| Compound | Symmetry | System | Method | Remark | Result |
|---|---|---|---|---|---|
| cubic NbAs$_{2}$ | No. 205 | - | DFT-PBEsol | - | density of states within about 0.4 eV of the Fermi energy 1.209 states/eV per atom |
| MnFePdNi5 | Amm2 | -1.5% biaxial strain in the (001) plane | DFT-PBE | - | d$_{max}$ from Ni to its first coordination shell 2.671 Å; lattice strain Δd/d$_{0}$ of the (001) planes 1.660 % |
| orthorhombic ordered Ga$_{0.2}$Al$_{0.8}$P | No. 44 | - | DFT (LDA) | without LO-TO splitting | highest-frequency Γ mode without LO–TO splitting 456 1/cm |
| orthorhombic TlAlPAs | No. 25 | - | DFT-PBEsol | - | compression modulus 63 GPa |